{"compound": "elementary step CH3C(CH)CC(CH)CH3* + O* → CH3C(C)CC(CH)CH3* + OH* on Ru(10-11)", "method": "harmonic transition-state theory on optB88-vdW//rev-vdW-DF2", "remark": "the same calculation in rev-vdW-DF2 missed its lab check on barriers; close to its periodic image, so may depend on the cell's size", "base-10 logarithm of the per-site forward rate constant in s⁻¹ at 200 °C and unit coverages": 0.7, "base-10 logarithm of the per-site forward rate constant in s⁻¹ at 300 °C and unit coverages": 3.0, "base-10 logarithm of the per-site forward rate constant in s⁻¹ at 400 °C and unit coverages": 4.6, "log10 of the site-normalized backward rate constant in s⁻¹ at unit coverages, 300 °C": 5.1}
{"compound": "reaction Mo((CH3)3CN)2(N(CH3)2)2* → Mo(CH3C(CH2)(CH3)N)((CH3)3CN)(N(CH3)2)2* + H* on Mo(110) precovered with 1.1 (CH3)3CN per nm²", "system": "1.75 nm² surface supercell", "method": "harmonic transition-state theory on optB88-vdW//rev-vdW-DF2", "remark": "the same calculation in rev-vdW-DF2 missed its lab check on clean surfaces' barriers; an adsorbed state may be short-lived; may be too fast, as any rise to the separated fragments isn't counted", "log10 kf(200 °C) in s⁻¹": 4.5, "log10 kf(300 °C) in s⁻¹": 6.0, "log10 kf(400 °C) in s⁻¹": 7.0}